Computed values

Crystal & Symmetry & System & Method & Remark & Result & observed \\
\hline
KLaNb₂O₆ & P4/mmm & - & GGA-PBE & - & cell volume per atom 13.3 A^3/atom & - \\
Ga5P4As & Imm2 & - & GFN1-xTB (tight binding) & without LO-TO splitting & ω_max(Γ) 338 1/cm & - \\
zinc-blende BP & F4̄3m & -1.2% biaxial strain parallel to (110) & LDA & - & calculated energy gap 0.97 eV & unstrained BP (zincblende, F-43m): band gap = 2.1 eV (300 K) \\
ScGeSbTe₄ & I4̄m2 & - & GGA-PBE & - & ΔH_f -0.39 eV per atom & - \\